We ran DFT-LDA on Mn2Sb2Te5 (P-3m1) (under +1.5% shear between [1-100] and [0001]) and found that its density of states within about 0.2 eV of the Fermi energy is 0.163 states/eV per atom, its degree of spin polarisation around E_F is 21.82 % and its maximum local spin moment is 4.623 μ_B. When PtVGeSi (Pm) is calculated with DFT (PBE), the density of states within about 0.2 eV of the Fermi energy is 0.637 states/eV per atom. We ran DFT-LDA on Au4NCl (I-4m2) (at 8 gigapascals) and found that its density of states within about 0.2 eV of the Fermi energy is 0.198 states/eV per atom. We ran PBEsol+SOC on body-centered cubic Ta (+4.5% equibiaxial strain in (110), other strain components zero) and found that its density of states within about 0.2 eV of the Fermi energy is 1.589 states/eV per atom and its avg. Fermi velocity v_F is 5.043 10⁵ m/s. When WRh (Pm-3m) is calculated with vdW-DF-C09, the density of states within about 0.2 eV of the Fermi energy is 1.665 states/eV per atom and the avg. Fermi velocity v_F is 4.055 10⁵ m/s. We ran DFT (PBE) on a two-dimensional (2D) nanosheet of SbNbSe4 (+1.5% in-plane biaxial strain) and found that its density of states within about 0.2 eV of the Fermi energy is 0.205 states/eV per atom, its energy difference ΔE with respect to the unstrained lattice is 3.773 meV per atom and its mean normal membrane stress (tension positive) is 0.935 N/m. When TiZnGa2 (P4/mmm) is calculated with DFT (PBE), the density of states within about 0.2 eV of the Fermi energy is 0.304 states/eV per atom and the avg. Fermi velocity v_F is 6.374 10⁵ m/s. We ran DFT (PBEsol) on BaCaCd2O4 (P4/mmm) and found that its density of states within about 0.2 eV of the Fermi energy is 0.111 states/eV per atom. We ran DFT (PBE) on SrCo2ZrO6 (P4/mmm) (at 9 gigapascals) (remark: doubtful) and found that its density of states within about 0.2 eV of the Fermi energy is 0.320 states/eV per atom. When MnFe4 (I4/mmm) (+2% biaxial strain in the (001) plane) is calculated with LDA (VWN), the density of states within about 0.2 eV of the Fermi energy is 2.039 states/eV per atom and the maximum local spin moment is 0.000 μ_B. We ran DFT (PBE) on CdZnO2 (P4/mmm) (remark: doubtful) and found that its density of states within about 0.2 eV of the Fermi energy is 0.043 states/eV per atom. We ran SCAN on Mo2Co (Fm-3m) (at 6 gigapascals) and found that its density of states within about 0.2 eV of the Fermi energy is 1.145 states/eV per atom.